DFT results

| compound | space group | method | theoretical maximum solar cell efficiency for a film 50 nm thick [%] | double refraction for 589 nm light | index of refraction at 589 nm | theoretical absorption onset relative to the band gap [eV] |
|---|---|---|---|---|---|---|
| rhombohedral Hg1 Na4 P2 | R-3m, #166 | an independent-particle absorption spectrum (r2SCAN+rVV10, shifted to HSE06's gap) | 7.3 | 1.271 | 2.87 | 0.48 |